DFT results

At the DFT-PBEsol level, Ag3In4 (space group C2/m) (remark: doubtful) shows a length of lattice vector c of 9.764 angstrom.
According to DFT-r2SCAN, orthorhombic AlGa₃Ta₄ (space group Pmm2) (ε_[001] = +1.5%, uniaxial) has a density of states within about 0.2 eV of the Fermi energy of 0.226 states/eV per atom, an energy relative to the unstrained structure of 2.616 meV per atom and an applied uniaxial stress (σ > 0 for tension) of 3.314 GPa.
At the MACE-MPA-0 (machine-learned potential) level, tetragonal Zn₂GeSnAs₄ (space group I4̄2m) (remark: without LO-TO splitting) shows a highest optical phonon frequency at Γ of 246 cm-1.
At the DFT-r2SCAN level, rhombohedral Hg₂CdMgSe₄ (space group R3m) (R3m ordering, 10% unlike pairs) shows an enthalpy of formation of -0.67 eV/atom.
At the v2-sregTM level, tetragonal Ni₄Pt (space group I4/m) (+2.4% (001) biaxial strain) shows a density of states within about 0.2 eV of the Fermi energy of 1.309 states/eV per atom, a near-EF spin polarization of -73.28 % and a largest single-site spin moment (m_max) of 0.711 Bohr magnetons.
According to DFT (LDA), trigonal Li₂TeCl₆ (space group P3̄1c) has an energy difference ΔE with respect to the P3̄1m arrangement having 67% dissimilar-atom pairs of -0.711 meV per atom.
According to DFT-HSE06, orthorhombic AuLaCa₂Se₄ (space group Cmmm) has an effective mass of electrons of 0.24 m_e.
According to DFT-HSE06, Cs2K2Zn4Sb3P (space group Cm) has a unit cell dimension a of 23.91 angstrom, a cell parameter along the b axis of 4.460 angstrom, a length of lattice vector c of 7.731 angstrom, a density of 4.263 g cm⁻³, an average nearest-neighbor distance ⟨dNN⟩ of 2.926 angstrom and a cell angle beta (conventional cell) of 108.8 deg.
According to DFT-PBEsol, tetragonal Ga₄Ta₂Sc (space group I4/mmm) has an average volume per atom of 16.9 Å³ per atom.
According to HISS, LuAgP2 (space group P4/nmm) has an average volume per atom of 18.0 Å³ per atom.
At the MACE-MPA-0 (machine-learned potential) level, triclinic PdCo₂Se₄ (space group P1) (P1 configuration) shows a VRH shear modulus G of 26.30 GPa, a Young's modulus E in the Hill approximation of 70.65 GPa, an ω_max(Γ) of the simulation cell of 202.3 cm-1, a relative energy vs. C2/m ordering of 23.88 meV per atom, a Poisson's ratio (Voigt–Reuss–Hill average) of 0.343 and a longitudinal wave velocity of the polycrystalline aggregate of 3.914 km s⁻¹.
At the DFT-PBEsol level, CoPt3Mn4 (space group C2/m) (remark: not the ground state) shows a density of states within about 0.2 eV of the Fermi energy of 1.090 states/eV per atom, a near-EF spin polarization of 21.40 % and a largest single-site spin moment (m_max) of 3.304 Bohr magnetons.
At the r2SCAN+rVV10+SOC level, triclinic Cd₂PbSnBr₄I₄ (space group P1̄) (+1.5% (100) biaxial strain) shows an effective mass of electrons of 0.63 m_e.
According to DFT-PBEsol, monoclinic Sn₂Cu₂Rb₃Cs (space group Pm) (-0.5% (010) biaxial strain) has a longest center-to-vertex distance in the Sn coordination polyhedron of 2.497 angstrom and an εzz (z normal to the (010) plane) of 0.263 %.
At the DFT-PBEsol level, tetragonal CuMnHf₄ (space group P4/mmm) shows a net magnetization of 0.05 μ_B/atom.
According to SevenNet-0 (machine-learned potential), hexagonal GaAgTi (space group P6₃/mmc) (+1.5% (0001) biaxial strain) has an energy relative to the unstrained structure of 4.057 meV per atom and a direction-averaged in-plane stress σip (positive for tension) of 2.502 GPa.